First-principles data

wurtzite-derived BeSiN₂ (element: Be) was studied in r2SCAN, harmonic, where its single-axis r.m.s. atomic displacement √⟨u²⟩ of Be at T = 298 K (r2SCAN meta-GGA) equals 0.065 Å.